Calculated properties

crystal, space group, system, theory, remark, result
rhombohedral Na₂Ba₆BiSbO₁₂, R-3, -, PBE, -, hole conductivity effective mass (directional harmonic mean) 2.481 mₑ
HfZr3O8, P-4m2, +1.6% biaxial strain in the (001) plane, PW91, doubtful, hole conductivity effective mass (directional harmonic mean) 1.415 mₑ
rhombohedral LiAsO₃, R-3c, "(0001) biaxial strain, ε = +0.5%", PBEsol, doubtful, hole conductivity effective mass (directional harmonic mean) 1.401 mₑ
monoclinic ScGa₂AlO₆, Cm, "under biaxial strain of +1.5% in the (100) plane, other dimensions fixed", PBE, doubtful, hole conductivity effective mass (directional harmonic mean) 2.493 mₑ
monoclinic GeSi₂N₄, Pm, "(001) biaxial strain, ε = -1.2%", GFN1-xTB (tight binding), -, "hole conductivity effective mass (directional harmonic mean) 2.108 mₑ; E_strain 2.940 meV atom⁻¹; average in-plane normal stress (+ tensile, − compressive) -3.349 GPa"
ilmenite CdSnO₃, -, "under biaxial strain of -1.5% in the (0001) plane, other dimensions fixed", PBEsol+D3, doubtful, hole conductivity effective mass (directional harmonic mean) 2.529 mₑ
BiSbSe₃, -, ultrathin sheet, PBE, -, hole conductivity effective mass (directional harmonic mean) 0.508 mₑ
monoclinic ordered MoS₁.₂₅Se₀.₇₅, Cm, "(100) biaxial strain, ε = -2.4%", GFN1-xTB (tight binding), doubtful: it relaxed to a cell whose proportions differ from the given one's by over 8%, "hole conductivity effective mass (directional harmonic mean) 1.274 mₑ; E_strain 12.06 meV atom⁻¹; average in-plane normal stress (+ tensile, − compressive) -4.495 GPa"
monoclinic ordered Ge₀.₅Si₀.₅O₂, P2₁, -, GLLB-SC, doubtful, hole conductivity effective mass (directional harmonic mean) 4.469 mₑ
monoclinic KLaSiS₄, P2₁/m, "(001) biaxial strain, ε = -1.2%", PBEsol, doubtful, hole conductivity effective mass (directional harmonic mean) 0.591 mₑ
SnGeSi4, C222, -, PBEsol, doubtful: the gap is so narrow that the bands may be inverted, hole conductivity effective mass (directional harmonic mean) 0.160 mₑ
HfZrO4, I41/a, +0.8% uniaxial strain along [001], optB88-vdW, doubtful, hole conductivity effective mass (directional harmonic mean) 1.292 mₑ